DFT results

compound  space group  case  theory  remark  result
tetragonal TaBiO$_5$  #85  -  HSE06  -  calculated band-gap energy 2.10 eV
trigonal WTi$_2$S$_5$Te  #156  in the WMo$_2$S$_5$Te lattice  PBEsol  -  average DOS within approximately ±0.2 eV of the Fermi level 0.563 states/eV per atom; degree of spin polarisation around E$_F$ 26.32 %; largest atomic spin magnetic moment 0.464 μ_B
orthorhombic CdZnGe  #63  -  BEEF-vdW  doubtful: it relaxed to a cell whose proportions differ from the given one's by over 8%  V/N 23.0 Å^3/atom
rhombohedral ScIn$_3$BN$_5$  #160  -  HSE06  -  calculated band-gap energy 1.26 eV